Calculated properties

## single gas-phase pair of neutral Ru and Hg atoms, head-on impact, CM-frame energies, lowest electronic state obtained
scalar-relativistic PBE0 results
remark: not checked against measurements
turning-point distance for a collision energy of 1000 eV: 0.743 Å
turning-point distance for a collision energy of 3000 eV: 0.545 Å

## single gas-phase pair of neutral Fe and La atoms, head-on impact, CM-frame energies, lowest electronic state obtained
scalar-relativistic MP2 results
remark: not checked against measurements
turning-point distance for a collision energy of 100 eV: 1.053 Å
turning-point distance for a collision energy of 300 eV: 0.850 Å
turning-point distance for a collision energy of 1000 eV: 0.624 Å

## single gas-phase pair of neutral Tc and Sb atoms, head-on impact, CM-frame energies, lowest electronic state obtained
scalar-relativistic PBE0 results
remark: not checked against measurements
turning-point distance for a collision energy of 1000 eV: 0.706 Å
turning-point distance for a collision energy of 3000 eV: 0.507 Å

## single gas-phase pair of neutral Ru atoms, head-on impact, CM-frame energies, lowest electronic state obtained
scalar-relativistic MP2 results
remark: not checked against measurements; far from CCSD(T), as second order isn't enough
turning-point distance for a collision energy of 1 eV: 1.559 Å
turning-point distance for a collision energy of 3 eV: 1.529 Å

## single gas-phase pair of neutral Zn and I atoms, head-on impact, CM-frame energies, lowest electronic state obtained
scalar-relativistic PBE0 results
remark: not checked against measurements
turning-point distance for a collision energy of 1000 eV: 0.644 Å
turning-point distance for a collision energy of 3000 eV: 0.4603 Å

## single gas-phase pair of neutral O and I atoms, head-on impact, CM-frame energies, lowest electronic state obtained
scalar-relativistic MP2 results
remark: not checked against measurements
turning-point distance for a collision energy of 1 eV: 1.496 Å
turning-point distance for a collision energy of 3 eV: 1.438 Å
turning-point distance for a collision energy of 10 eV: 1.317 Å
turning-point distance for a collision energy of 30 eV: 1.154 Å
turning-point distance for a collision energy of 100 eV: 0.931 Å
turning-point distance for a collision energy of 300 eV: 0.695 Å

## single gas-phase pair of neutral Rh and Ba atoms, head-on impact, CM-frame energies, lowest electronic state obtained
scalar-relativistic r2SCAN results
remark: not checked against measurements
turning-point distance for a collision energy of 1000 eV: 0.720 Å
turning-point distance for a collision energy of 3000 eV: 0.521 Å

## single gas-phase pair of neutral C and Ga atoms, head-on impact, CM-frame energies, lowest electronic state obtained
scalar-relativistic CCSD(T) results
remark: not checked against measurements
turning-point distance for a collision energy of 1 eV: 1.455 Å
turning-point distance for a collision energy of 3 eV: 1.367 Å
turning-point distance for a collision energy of 10 eV: 1.203 Å
turning-point distance for a collision energy of 30 eV: 0.995 Å
turning-point distance for a collision energy of 100 eV: 0.739 Å
turning-point distance for a collision energy of 300 eV: 0.541 Å

## single gas-phase pair of neutral K and Ge atoms, head-on impact, CM-frame energies, lowest electronic state obtained
scalar-relativistic ωB97M-V results
remark: not checked against measurements
turning-point distance for a collision energy of 1 eV: 2.179 Å
turning-point distance for a collision energy of 3 eV: 1.949 Å
turning-point distance for a collision energy of 10 eV: 1.613 Å
turning-point distance for a collision energy of 30 eV: 1.318 Å
turning-point distance for a collision energy of 100 eV: 1.014 Å
turning-point distance for a collision energy of 300 eV: 0.746 Å

## single gas-phase pair of neutral Na and Sn atoms, head-on impact, CM-frame energies, lowest electronic state obtained
scalar-relativistic PBE0 results
remark: not checked against measurements
turning-point distance for a collision energy of 1000 eV: 0.510 Å
turning-point distance for a collision energy of 3000 eV: 0.3408 Å

## an isolated pair of neutral N and Cs atoms, lowest electronic state found, head-on collision, by centre-of-mass energy
scalar-relativistic ωB97M-V results
remark: not checked against measurements
turning-point distance for a collision energy of 1000 eV: 0.4603 Å
turning-point distance for a collision energy of 3000 eV: 0.2953 Å

## single gas-phase pair of neutral N and Hf atoms, head-on impact, CM-frame energies, lowest electronic state obtained
scalar-relativistic LDA results
remark: not checked against measurements
turning-point distance for a collision energy of 300 eV: 0.653 Å
turning-point distance for a collision energy of 1000 eV: 0.4546 Å
turning-point distance for a collision energy of 3000 eV: 0.3064 Å

## single gas-phase pair of neutral Na and Pd atoms, head-on impact, CM-frame energies, lowest electronic state obtained
scalar-relativistic MP2 results
remark: not checked against measurements; less sure, as one determinant describes the pair poorly
turning-point distance for a collision energy of 300 eV: 0.721 Å

## single gas-phase pair of neutral Mg and W atoms, head-on impact, CM-frame energies, lowest electronic state obtained
scalar-relativistic PBE0 results
remark: not checked against measurements
turning-point distance for a collision energy of 300 eV: 0.764 Å
turning-point distance for a collision energy of 1000 eV: 0.540 Å
turning-point distance for a collision energy of 3000 eV: 0.3732 Å

## single gas-phase pair of neutral Ca and Zr atoms, head-on impact, CM-frame energies, lowest electronic state obtained
scalar-relativistic r2SCAN results
remark: not checked against measurements; r2SCAN's free Zr atom has a configuration that isn't the lowest in CCSD(T)
turning-point distance for a collision energy of 1 eV: 2.081 Å
turning-point distance for a collision energy of 3 eV: 1.891 Å
turning-point distance for a collision energy of 10 eV: 1.621 Å
turning-point distance for a collision energy of 30 eV: 1.359 Å
turning-point distance for a collision energy of 100 eV: 1.063 Å

## single gas-phase pair of neutral Re and Pt atoms, head-on impact, CM-frame energies, lowest electronic state obtained
scalar-relativistic r2SCAN results
remark: not checked against measurements
turning-point distance for a collision energy of 1000 eV: 0.772 Å
turning-point distance for a collision energy of 3000 eV: 0.586 Å

## single gas-phase pair of neutral H and Na atoms, head-on impact, CM-frame energies, lowest electronic state obtained
scalar-relativistic r2SCAN results
remark: not checked against measurements
turning-point distance for a collision energy of 1000 eV: 0.0943 Å

## single gas-phase pair of neutral Xe and W atoms, head-on impact, CM-frame energies, lowest electronic state obtained
scalar-relativistic ωB97M-V results
remark: not checked against measurements
turning-point distance for a collision energy of 300 eV: 1.017 Å
turning-point distance for a collision energy of 1000 eV: 0.756 Å
turning-point distance for a collision energy of 3000 eV: 0.556 Å

## an isolated pair of neutral V and Sr atoms, lowest electronic state found, head-on collision, by centre-of-mass energy
scalar-relativistic ωB97M-V results
remark: not checked against measurements
turning-point distance for a collision energy of 1000 eV: 0.571 Å
turning-point distance for a collision energy of 3000 eV: 0.3924 Å

## single gas-phase pair of neutral Zn and Ag atoms, head-on impact, CM-frame energies, lowest electronic state obtained
scalar-relativistic PBE0 results
remark: not checked against measurements
turning-point distance for a collision energy of 1000 eV: 0.619 Å
turning-point distance for a collision energy of 3000 eV: 0.4483 Å

## single gas-phase pair of neutral B and Zr atoms, head-on impact, CM-frame energies, lowest electronic state obtained
scalar-relativistic MP2 results
remark: not checked against measurements
turning-point distance for a collision energy of 1000 eV: 0.3759 Å
turning-point distance for a collision energy of 3000 eV: 0.2303 Å

## single gas-phase pair of neutral Ga and Sr atoms, head-on impact, CM-frame energies, lowest electronic state obtained
scalar-relativistic r2SCAN results
remark: not checked against measurements
turning-point distance for a collision energy of 1000 eV: 0.610 Å
turning-point distance for a collision energy of 3000 eV: 0.4257 Å

## single gas-phase pair of neutral Ne and Xe atoms, head-on impact, CM-frame energies, lowest electronic state obtained
scalar-relativistic LDA results
remark: the same calculation in r2SCAN missed its lab check on noble gases' repulsion below 80 eV
turning-point distance for a collision energy of 1000 eV: 0.507 Å
turning-point distance for a collision energy of 3000 eV: 0.337 Å

## single gas-phase pair of neutral K and Nb atoms, head-on impact, CM-frame energies, lowest electronic state obtained
scalar-relativistic MP2 results
remark: not checked against measurements; less sure, as one determinant describes the pair poorly
turning-point distance for a collision energy of 1 eV: 2.234 Å
turning-point distance for a collision energy of 3 eV: 1.956 Å